Computed values

monoclinic ordered CaIn1.5Ga0.5Te4 (space group Pm, #6); PBEsol; Θ_D (elastic): 168.4 K
Ca2H2BrI (space group P4mm); HSE06; Θ_D (elastic): 187.6 K
tetragonal NaBeAs (space group P4/nmm, #129); HSE06; Θ_D (elastic): 399.7 K
rhombohedral CaLaPTe (space group R3m, #160); PBEsol; Θ_D (elastic): 280.0 K
tetragonal Zr3Pd4Sb4 (space group I-42m, #121); PBEsol; Θ_D (elastic): 284.2 K
monoclinic CaCdAl8O14 (space group C2, #5); MACE-MPA-0 (machine-learned potential); Θ_D (elastic): 538.2 K
rhombohedral ordered Sc0.25In0.25Al0.5N (space group R3m, #160); PBEsol; Θ_D (elastic): 766.2 K
orthorhombic AgCu5 (space group Cmmm, #65); PBEsol; Θ_D (elastic): 331.1 K
MgZn2S2Te (space group P3m1); PBEsol; Θ_D (elastic): 281.7 K
rhombohedral AuRhS2 (space group R-3m, #166); HISS; Θ_D (elastic): 287.4 K
monoclinic Cu2CrScO4 (space group C2/m, #12); PET-OMat-S (machine-learned potential); Θ_D (elastic): 424.5 K
CaMnSi2O6 (space group R-3); PBEsol; Θ_D (elastic): 455.9 K
rhombohedral Sc2SnP (space group R-3m, #166); HISS; Θ_D (elastic): 377.3 K
tetragonal ordered MgS0.25Se0.5Te0.25 (space group P-4m2, #115); r2SCAN; Θ_D (elastic): 257.9 K
tetragonal InB3P4 (space group P-4m2, #115); PBEsol; Θ_D (elastic): 621.2 K
tetragonal SrGaAlTe4 (space group P4/nbm, #125); PBEsol; Θ_D (elastic): 187.5 K